DFT results

trigonal hafnium tungsten nitride (HfWN2) (#156) was studied in PBEsol, where its frequency of the lowest Γ-point optical mode (negative values denote imaginary frequencies) equals 78.29 cm⁻¹. hexagonal indium gallium selenide (InGaSe2) (#186) (-1.5% biaxial strain in the (0001) plane) was studied in r²SCAN+rVV10, where its frequency of the lowest Γ-point optical mode (negative values denote imaginary frequencies) equals 18.67 cm⁻¹. Within PET-OMAD-S (machine-learned potential), trigonal AlGa2BAs4 (#156) (-4.5% uniaxial strain along [1-100], other dimensions held) is found to have a frequency of the lowest Γ-point optical mode (negative values denote imaginary frequencies) of 43.37 cm⁻¹. Within CHGNet 0.3.0 (machine-learned potential), hcp Pd (#194) (+4.5% shear strain between [1-100] and [0001]) is found to have a frequency of the lowest Γ-point optical mode (negative values denote imaginary frequencies) of 67.42 cm⁻¹. Within PBE+D3(BJ), trigonal Ti2S3Se (#156) is found to have a frequency of the lowest Γ-point optical mode (negative values denote imaginary frequencies) of 43.32 cm⁻¹. orthorhombic zirconium titanium silicide (ZrTiSi2) (#31) was studied in PET-MAD-S 1.6 (machine-learned potential), where its frequency of the lowest Γ-point optical mode (negative values denote imaginary frequencies) equals 153.3 cm⁻¹. orthorhombic magnesium zinc oxide (MgZnO2) (#26) (+1.6% uniaxial strain along [100], other dimensions held) was studied in PET-MAD-S 1.6 (machine-learned potential), where its frequency of the lowest Γ-point optical mode (negative values denote imaginary frequencies) equals 102.3 cm⁻¹. Within PBEsol, tetragonal intermetallic TiNi (#123) is found to have a frequency of the lowest Γ-point optical mode (negative values denote imaginary frequencies) of 211.7 cm⁻¹. Within PBE, orthorhombic tin titanium oxide (SnTiO3) (#74) is found to have a frequency of the lowest Γ-point optical mode (negative values denote imaginary frequencies) of -196.6 cm⁻¹. Within PET-OMAD-S (machine-learned potential), rhombohedral intermetallic LaPtZnGa (#160) is found to have a frequency of the lowest Γ-point optical mode (negative values denote imaginary frequencies) of 94.61 cm⁻¹. monoclinic Ti2SiGe (#10) (-3.6% uniaxial strain along [100]) was studied in PET-OMat-S (machine-learned potential), where its frequency of the lowest Γ-point optical mode (negative values denote imaginary frequencies) equals 96.36 cm⁻¹. Within MACE-MPA-0 (machine-learned potential), HfTiO4 (Cmmm) (on the lattice of GeTiO4) is found to have a frequency of the lowest Γ-point optical mode (negative values denote imaginary frequencies) of -136.7 cm⁻¹.